Calculations on FeCoPd$_{2}$AsP (space group I2$_{1}$2$_{1}$2$_{1}$, no. 24) with r2SCAN yield a mass density of 9.093 g cm⁻³, a mean distance to the closest neighbouring atom of 2.262 Å, a lattice parameter a of 5.155 Å, a lattice parameter b of 5.194 Å, a unit-cell edge length c of 11.83 Å and an avg. distance from P to its 5 NNs of 2.215 Å.
With rVV10, we obtain for I substituting for Te (site 1 of 2) in Pt$_{4}$SSe$_{5}$Te$_{2}$ (space group P3m1, no. 156) (1-in-6 replacement) a substitution energy of 0.27 eV.
With r²SCAN-L, we obtain for MoSnS$_{4}$ (space group Pmmn, no. 59) (remark: doubtful: it includes the strain energy of another functional's geometry) an enthalpy of formation of -0.42 eV/atom.
Calculations on a neutral In vacancy in ZrPtIn (space group F$\bar{4}$3m, no. 216) (24-atom supercell) with PBEsol yield a density of states within about 0.4 eV of the Fermi energy of 1.117 states/eV per atom.
With PBEsol+DMFT, we obtain for the (101) surface of TiBi$_{2}$ (space group I4/mcm, no. 140) (film thickness 6.7 Å) a maximum dynamically screened moment of a d shell in the paramagnetic state of 0.359 μB, a largest unscreened (instantaneous) d-shell local moment of 1.724 μB and a QP mass enhancement of 1.232.
With PBEsol, we obtain for Fe substituting for Ni in NiSe2 (space group I41/amd) (1 in 8) a density of states within about 0.4 eV of the Fermi energy of 0.548 states/eV per atom, a spin polarisation of the electronic states near the Fermi level of -12.20 %, a net μ$_{spin}$ per cell of 0.996 μB and a maximum atom-resolved spin moment of 1.161 μB.
Calculations on a neutral Ir-on-Fe antisite defect in WFeIr$_{6}$ (space group P4/mmm, no. 123) (32-atom supercell) with r2SCAN yield a density of states within about 0.4 eV of the Fermi energy of 0.613 states/eV per atom, a spin polarisation of the electronic states near the Fermi level of -1.27 %, a net μ$_{spin}$ per cell of 3.381 μB and a maximum atom-resolved spin moment of 3.463 μB.
Calculations on ScCrS3 (space group R-3) with r²SCAN+rVV10 yield a calculated largest gap near E$_{F}$ of 1.159 eV and a calculated energy of the lowest unoccupied state relative to the highest occupied state of 1.159 eV.
With r2SCAN, we obtain for Ga substituting for Si in Fe$_{2}$Al$_{3}$Si (space group Fd$\bar{3}$m, no. 227) (1-in-4 replacement) a lattice parameter a of 10.71 Å, a ⟨d$_{NN}$⟩ (dopant site, 12-fold coordination) of 2.531 Å and a relative change in volume per atom of 1.148 %.
With TM, we obtain for Pu$_{2}$ZnGa$_{3}$ (space group R$\bar{3}$m, no. 166) (remark: doubtful: it includes the strain energy of another functional's geometry) an enthalpy of formation of -0.58 eV/atom.
With r2SCAN, we obtain for SnPtS$_{3}$Se (space group Cm, no. 8) (remark: doubtful: it includes the strain energy of another functional's geometry) an enthalpy of formation of -0.48 eV/atom.
Calculations on Fe substituting for V in ZrTi3V2C6 (space group C2/m) (1 in 6) with r2SCAN (remark: doubtful) yield a net μ$_{spin}$ per cell of 1.852 μB.
Calculations on the (001) surface of Ba$_{2}$NbN$_{3}$ (space group C2/c, no. 15) (film thickness 19.7 Å) with HSE06 yield an ionization energy of 4.12 eV.
Calculations on Te substituting for P (8-fold site) in Sr$_{2}$HgP$_{2}$ (space group Cmc2$_{1}$, no. 36) (1-in-12 replacement) with OFR2 (remark: doubtful: it includes the strain energy of another functional's geometry) yield a substitution energy of -0.15 eV.
With PBEsol, we obtain for Al$_{4}$SnSiSe$_{2}$ (space group I$\bar{4}$, no. 82) (remark: doubtful) an electron effective mass of 0.34 m0.
With r²SCAN+rVV10+SOC, we obtain for TiTa2Nb5 (space group I4/mmm) a density of states within about 0.4 eV of the Fermi energy of 1.462 states/eV per atom.
With HSE06, we obtain for Cd$_{5}$HgSe$_{6}$ (space group Cm, no. 8) a calculated largest gap near E$_{F}$ of 1.191 eV and a calculated energy of the lowest unoccupied state relative to the highest occupied state of 1.191 eV.
With HSE06@PBE, we obtain for the (110) surface of LaSO (space group Cmce) (10.7 Å film) a calculated E$_{g}$^dir of 3.000 eV.
Calculations on As substituting for Ga in hexagonal InGaO3 (space group P63/mmc) (1 in 6) with DD-r²SCANH yield a calculated largest gap near E$_{F}$ of 2.896 eV and a calculated energy of the lowest unoccupied state relative to the highest occupied state of 2.896 eV. When undoped InGaO3 (β-Ga2O3 type, C2/m) is measured, the band gap is 3.3 eV (approximate).
Calculations on MgZr$_{3}$Ti$_{2}$ (space group P4/mmm, no. 123) with r2SCAN yield an atomic volume of 21.3 Å³ per atom.
Calculations on the (100) surface of NiAl$_{2}$ (space group Immm, no. 71) (film thickness 6.2 Å) with vdW-DF-cx (remark: doubtful: it includes the strain energy of another functional's geometry) yield a surface energy of 1.88 J/m².
With r2SCAN, we obtain for PtAu$_{3}$ (space group Pmm2, no. 25) a lattice parameter a of 2.880 Å, a lattice parameter b of 4.799 Å and a unit-cell edge length c of 4.902 Å.
With PBEsol, we obtain for Zr3PtN (space group Cmcm) a Debye temperature derived from elastic moduli of 387.5 K.
With r2SCAN, we obtain for the (001) surface of BaPd$_{4}$Ge$_{4}$ (space group I4/m, no. 87) (film thickness 4.8 Å) a mean distance to the closest neighbouring atom of 2.570 Å, a slab thickness d between the centres of the outermost atoms of 2.656 Å and a minimum distance between any two atoms of 2.456 Å.
Calculations on Cd$_{3}$Zn$_{3}$S$_{4}$Se$_{2}$ (space group C2, no. 5) with PBEsol yield a compression modulus of 65 GPa.
Calculations on W2C3 (space group Imm2) with AM05 yield a calculated electronic band gap of 0.00 eV.
With HSE12, we obtain for Ti3Se4 (space group P63/m) a density of states within about 0.4 eV of the Fermi energy of 0.293 states/eV per atom.
Calculations on Cu substituting for Rh in TaRh$_{2}$Zn (space group I4/mmm, no. 139) (1-in-16 replacement) with BEEF-vdW yield a density of states within about 0.4 eV of the Fermi energy of 0.417 states/eV per atom.
Calculations on RuCo$_{4}$InGa$_{2}$ (space group I4/mmm, no. 139) with PBEsol yield a density of states within about 0.4 eV of the Fermi energy of 0.953 states/eV per atom, a spin polarisation of the electronic states near the Fermi level of 1.72 % and a maximum atom-resolved spin moment of 0.472 μB.
With r2SCAN, we obtain for Br substituting for S (site 2 of 3) in AlPS$_{3}$Se (space group P1, no. 1) (1-in-18 replacement) a net μ$_{spin}$ per cell of 1 μB and a maximum atom-resolved spin moment of 0.253 μB.
With r2SCAN, we obtain for the (110) surface of Au$_{5}$In (space group P2/m, no. 10) (film thickness 5.7 Å) (remark: doubtful: the cells may differ in a second way, such as a distortion that only some of them made, so their differences needn't come from the stated change) a density of states within about 0.2 eV of the Fermi energy of 0.265 states/eV per atom.
Calculations on PdCrO$_{4}$ (space group Cmmm, no. 65) with PBEsol yield a calculated electronic band gap of 0.00 eV.